Within DD-RSH-CAM, gallium-site magnesium (Mg_Ga) in α-gallium(III) oxide is found to have a (+1/0) donor level above the valence band of 1.72 eV, a (+1/0) donor level below the conduction band of 4.16 eV, a (0/-1) acceptor level above the valence band of 1.81 eV and a (0/-1) acceptor level below the conduction band of 4.07 eV. Experimentally, Ga2O3 (β, C2/m) has a defect level above the valence band of 1.1 eV (single crystal, for Mg, acceptor (0/-), level assumed equal to activation energy, resistivity activation energy) and a defect level above the valence band of 1.05 eV (for Mg, acceptor, peak specific to Mg doping, approximate, PICTS).